Computed values

| compound | space group | theory | enthalpy of mixing ΔH_mix from the Amm2 end members Rb₂PdF₃Br and Tl₂PdF₃Br [meV atom⁻¹] |
|---|---|---|---|
| RbTlPdF3Br | Pm | r2SCAN0 | -0.095 |